Simulation summary

We ran HSE06+D3(BJ) on C2Cl6Br5SeTa (No. 36) and found that its calculated minimum direct energy gap is 2.849 eV.

When C6H6N4O2 (P-1) (+2% biaxial strain in the (100) plane, other dimensions held) is calculated with HISS, the calculated minimum direct energy gap is 4.735 eV.

We ran r²SCAN+D3(BJ) on Hf2Zr2S5Se3 (No. 6) and found that its calculated minimum direct energy gap is 0.885 eV.

When C18H4F4N4S4 (No. 2) is calculated with HSE06+D3, the calculated minimum direct energy gap is 2.307 eV and the orientationally averaged effective hole mass (harmonic average) is 2.930 m0.

We ran hybrid DFT (HSE06) on Cs3RbO2 (No. 115) and found that its calculated minimum direct energy gap is 2.743 eV.

We ran HSE06+D3 on C8H8OSe2 (No. 2) and found that its calculated minimum direct energy gap is 2.707 eV.

We ran optB88-vdW on Pb3O4 (No. 135) (under uniaxial strain of -3.6% in the [110] direction) and found that its calculated minimum direct energy gap is 1.152 eV.

We ran rev-vdW-DF2 on W2MoSe4Te2 (No. 156) ((0001) plane strained biaxially by +1.5%) and found that its calculated minimum direct energy gap is 0.772 eV.